Simulation summary

PBEsol on HSE06 geometries predicts that the Cu(Hf) defect in HfZrO4 (space group Pc, No. 7) (polar orthorhombic phase, Hf and Zr in alternate (001) planes, charge 0, spin 3/2, about C1 symmetry, nucleus: Cu with 6 O at 1.96 to 2.17 Å, part of the defect and with the most spin) (remark: not checked against measurements; a lower, rearranged state exists) has a ⁶³Cu quadrupole coupling constant CQ of -3.20 MHz.

DD-PBE0 on HSE06 geometries predicts that the Cu(Si) defect in 4H-SiC (4H polytype, charge 0, spin 3/2, on the hexagonal site of Si, about C3v symmetry, nucleus: Cu with 4 C at 2.01 to 2.02 Å, part of the defect and with the most spin) (remark: not checked against measurements) has a ⁶³Cu quadrupole coupling constant CQ of -2.45 MHz.

PBEsol on HSE06 geometries predicts that Cu on Ti's site in rutile TiO2 (space group P42/mnm) (charge 0, spin 3/2, about C1 symmetry, nucleus: Cu with 6 O at 1.96 to 1.99 Å, part of the defect and with the most spin) (remark: not checked against measurements; a lower, rearranged state exists) has a ⁶³Cu quadrupole coupling constant CQ of -16.9 MHz.

DD-PBE0 on HSE06 geometries gives the Cu(Si) defect in sinoite (Si2N2O) (charge +1, spin 2, about C1 symmetry, nucleus: Cu with 1 O at 1.78 Å and 3 N at 1.85 to 1.97 Å, part of the defect and with the most spin) (remark: not checked against measurements) a ⁶³Cu quadrupole coupling constant CQ of 87.3 MHz.

r2SCAN on HSE06 geometries gives the H(i)-Cu(Zn) complex in wurtzite ZnO (space group P63mc, No. 186) (charge +1, spin 1/2, about Cs symmetry, nucleus: Cu with 3 O at 1.84 to 1.90 Å and 1 H at 1.99 Å, part of the defect and with the most spin) (remark: not checked against measurements; rough, as it's sensitive to the k-mesh) a ⁶³Cu quadrupole coupling constant CQ of 5.17 MHz.

r2SCAN on HSE06 geometries predicts that interstitial Cu in alpha-quartz SiO2 (space group P3221) (charge +2, spin 1/2, about C1 symmetry, nucleus: Cu with 4 O at 1.89 to 2.26 Å, part of the defect and with the most spin) (remark: not checked against measurements) has a ⁶³Cu quadrupole coupling constant CQ of -68.8 MHz.

r2SCAN on HSE06 geometries predicts that the Cu(i)-Zn(Si) complex in c-Si (charge 0, spin 1/2, about Cs symmetry, nucleus: Cu with 1 Zn at 2.32 Å and 7 Si at 2.52 to 2.89 Å, part of the defect, 2.53 Å from the atom with the most spin) (remark: not checked against measurements; the sign means little, as η is near 1) has a ⁶³Cu quadrupole coupling constant CQ of -8.36 MHz.